When Cr_Ge in diamond-cubic Ge (at the measured lattice, charge -1, spin 3/2, about C3v symmetry, nucleus: Ge with 4 Ge at 2.45 to 2.46 Å, 6.17 Å from the atom with the most spin, mean of 6 alike) is calculated with PBEsol on HSE06 geometries (remark: may be spin-contaminated; sensitive to the k-mesh; the isotropic part lacks core polarization), the isotropic ⁷³Ge hyperfine coupling a is 0.08 MHz and the axial ⁷³Ge hyperfine coupling b (A∥ = a + 2b) is 0.24 MHz.